Crystal	Space group	Method	Result
Ba$_{2}$ZrNbO$_{6}$	Fm$\bar{3}$m	TM	density of states within about 0.2 eV of the Fermi energy 0.220 states/eV per atom
ZrAuAg$_{2}$	I$\bar{4}$m2	PET-OMAD-S (machine-learned potential)	E$_{f}$ -0.25 eV atom⁻¹